First-principles data

With r2SCAN+rVV10 with HSE06 band edges, we obtain for the cubic Sc4C3(100)/sillenite Bi12GeO20(100) heterointerface (remark: this method missed its lab check) a ΔEc (Sc4C3 relative to Bi12GeO20) of 0.56 eV. With r2SCAN with spin–orbit coupling, we obtain for Cr6CN2 (#162) a magnetic anisotropy energy density of 0.090 MJ/m³ and an anisotropy energy E_ani of 0.0087 meV per magnetic atom. With r²SCAN, we obtain for the 193Ir Mössbauer spectrum of IrPdZn5 (P4/mmm) a quadrupole splitting ΔEQ of Ir of 0.08 mm/s, a main component Vzz of the EFG tensor at Ir of 0.53 ×10²¹ V/m² and an Ir quadrupolar asymmetry parameter ηQ of 0.00. Calculations on CoBa2N2 (#139) with r2SCAN shifted to the HSE06 gap yield a no(589 nm) of 2.87 and a refractive index at 589 nm for light polarized along c of 3.19.